Simulation summary

According to DFT (PBEsol), Mg solute at the bcc Mo Σ13 (431)[-111] STGB (number of solute atoms per unit GB area = 0.99 nm⁻²) (remark: the same calculation in r2SCAN missed its lab check) has a most negative segregation energy among the sites, from the most stable site in bulk Mo (negative = attractive) of -0.42 eV.